RPBE//rev-vdW-DF2 gives single-atom B adsorbate on the mixed Al+Ir termination of IrAl(110) (remark: the same calculation in rev-vdW-DF2 missed its lab check) a formation energy (against BH3(g) and H2(g)) of -0.79 eV.

scalar-relativistic r2SCAN predicts that a pair of neutral H and Pb atoms in vacuum (for the lowest-energy unrestricted determinant found) has a net number of unpaired spins (1.3 Å apart) of 1, a net number of unpaired spins (1.4 Å apart) of 1 and a net number of unpaired spins (1.5 Å apart) of 1.